{"formula": "V2MoS4Se2", "sg": "P3m1", "xc": "rev-vdW-DF2", "magnetic moment [μ_B/atom]": 0.17}
{"formula": "GeF4", "sg": "I-43m", "case": "at 3 GPa", "xc": "AK13", "median optical transition energy [eV]": 15.50}